{"formula": "substrate-free ZrO2 film with a thickness of 6 cation layers, cut parallel to the (001) plane of the polar Pca21 crystal", "case": "polar axis c, 1×2 cell, with 2 × (OH⁻ added on the positive face and H⁺ added on the negative face), doped with 1 Nb for Zr and 1 N for O per 53 Å² cell, dopants in the middle layers", "xc": "PBEsol on r²SCAN+rVV10 geometries", "remark": "not checked against measurements", "niobium dissolution energy (monoclinic NbON in, monoclinic ZrO2 out) [eV per Nb]": 0.534}